First-principles data

La3MoN5 [I4/mcm, #140] by HSE → calculated minimum direct energy gap 1.54 eV